With a fit to the RPA's screening (on r2SCAN's bands), we obtain for Cu2ZnSiTe3S [P1, No. 1] an inverse screening length μ of 1.21 Å⁻¹.